Q: What does r²SCAN give for the (21-30) surface of CoBe2 (P-62m) (no spin)?
A: The specific surface energy is 2.70 J m⁻².

Q: What does an index that was given by hand give for Ba₂GaH₂LiP₂ (P4̄m2, tetragonal) (gap: HSE06, wavelength: 248, period: 100, width: 30, height: 150) (remark: with an index that was given by hand)?
A: The wire-grid extinction ratio (ER) at λ = 248 nm is 50.6 dB, the wire-grid polarizer transmittance at 248 nm is 40 %, the refractive index n of the film at 248 nm is 2.87 and the film extinction coefficient at 248 nm is 1.68.